Calculated properties

Compound & Space group & Case & Method & Work function Φ [eV] \\
\hline
Pd₄Sb (112̄) surface & P1̄ & - & DFT (r2SCAN) & 4.86 \\
ScMnCo₂ (110) surface & Fm3̄m & - & DFT (r2SCAN) & 4.11 \\
W₂NiP₄ (0001) surface & R3̄m & no spin & DFT (r2SCAN) & 5.69 \\
IrCu₂Zn (010) surface & Cmcm & - & DFT (r2SCAN) & 4.93 \\
Hf₃Ge (110) surface & I4̄ & - & DFT (r2SCAN) & 3.55 \\
Zr₃₀BeIn₄CBi₁₈ (101̄2) surface & P3̄1m & - & DFT (r2SCAN) & 3.88 \\
Y₂Ru₃Ir (011̄5) surface & R3̄m & - & DFT (r2SCAN) & 3.75 \\
BaPd₂Sn (101̄2) surface & P6₃/mmc & - & DFT (r2SCAN) & 3.34 \\